DFT results

Cs2KI3 (space group P-3m1), (11-20) surface, 10.5 Å thick film by r2SCAN -> ionization potential 5.45 eV
SnGe4S2Se3 (space group R3m), (11-20) surface, 5.9 Å thick film by HISS (remark: doubtful: the cells may differ in a second way, such as a distortion that only some of them made, so their differences needn't come from the stated change) -> ionization potential 4.96 eV
HgGeSe (space group Pmn21), (100) surface, 9.7 Å thick film by PBEsol -> ionization potential 4.74 eV
CoAsO4 (space group C2/m), 2D sheet, 2L by LDA -> ionization potential 7.44 eV